Compound  System  Functional  Remark  Principal value of A(⁴⁷Ti) with the smallest magnitude [MHz]  Principal value of A(⁴⁷Ti) with the second-largest magnitude [MHz]  Largest-magnitude principal value of the ⁴⁷Ti hyperfine tensor [MHz]  Core spin-polarisation contribution to the ⁴⁷Ti Fermi contact term [MHz]
rutile titanium(IV) oxide  O vacancy (VO), charge 0, spin 1, about C1 symmetry, nucleus: Ti with 6 O at 1.98 to 2.05 Å, 5.45 Å from the atom with the most spin  HSE06  hardly checked against measurements for such a metal; much of the isotropic part may be the PAW potential's error; the orbital term is left out, and may be large  5.72  10.6  27.4  23.0